DFT results

PdS2 in Pnnm, biaxially strained by +2.4% in the (100) plane
functional: revTPSS
DOS near EF (about ±0.2 eV): 0.569 states/eV per atom

SnIn2Ag4 in R-3m
functional: vdW-DF-cx
DOS near EF (about ±0.2 eV): 0.336 states/eV per atom

Zr3Hf3GeSi2 in P-62m, biaxially strained by +1% in the (11-20) plane
functional: hybrid DFT (HSE06)
DOS near EF (about ±0.2 eV): 0.368 states/eV per atom
ΔE vs. the undeformed cell: 3.208 meV atom⁻¹
average in-plane stress (tensile positive): 2.495 GPa

InCuNi2 in P4/mmm
functional: DFT-PBEsol
DOS near EF (about ±0.2 eV): 0.342 states/eV per atom

MgIr2Ga2 in P4/mbm, at 3 GPa
functional: OFR2
DOS near EF (about ±0.2 eV): 0.242 states/eV per atom

Zn4C in Pm-3m
functional: DFT (r2SCAN)
DOS near EF (about ±0.2 eV): 0.308 states/eV per atom

HfTiZr4Si4 in P4/m
functional: DFT-PBEsol
DOS near EF (about ±0.2 eV): 0.883 states/eV per atom
isotropic shear modulus μ (Hill approximation): 97.75 GPa
E_Hill: 239.8 GPa
c11: 284.8 GPa
c12: 68.04 GPa
c13: 101.3 GPa

AlCuNi in Imma, at 1.5 GPa
functional: hybrid DFT (HSE06)
remark: doubtful: the k-mesh, or the interpolation on it, may be too coarse
DOS near EF (about ±0.2 eV): 0.378 states/eV per atom

Nb4GaC2P in P-6m2, at 3 GPa
functional: WC
DOS near EF (about ±0.2 eV): 0.372 states/eV per atom

Ir3Ta3Ge2Si in P-62m
functional: LAK
remark: doubtful: the average over energy may be far from the value at the Fermi level itself, and can even change the other way
DOS near EF (about ±0.2 eV): 0.738 states/eV per atom

InAu4Sb3 in Cmmm
functional: DFT-PBEsol
DOS near EF (about ±0.2 eV): 0.453 states/eV per atom

IrMo2O6 in P-3m1
functional: rMS-RPBEl
remark: not the ground state
DOS near EF (about ±0.2 eV): 0.169 states/eV per atom
spin polarization around the Fermi energy: -17.51 %
highest spin moment of any atom: 1.786 μB

CoSn4 in P4/nbm
functional: DFT (r2SCAN)
remark: doubtful
DOS near EF (about ±0.2 eV): 0.472 states/eV per atom

InLi2Gd2 in P4/mbm
functional: DFT (r2SCAN)
DOS near EF (about ±0.2 eV): 0.480 states/eV per atom
spin polarization around the Fermi energy: -12.71 %
isotropic shear modulus μ (Hill approximation): 12.90 GPa
E_Hill: 34.94 GPa
c11: 49.13 GPa
c12: 45.35 GPa

Y3CoTe in P21/m, +4.5% shear strain between [010] and [100]
functional: r2SCAN+rVV10
DOS near EF (about ±0.2 eV): 0.643 states/eV per atom

CoVBaP2 in I-4m2
functional: DFT (r2SCAN)
DOS near EF (about ±0.2 eV): 0.576 states/eV per atom
spin polarization around the Fermi energy: -36.97 %
highest spin moment of any atom: 1.247 μB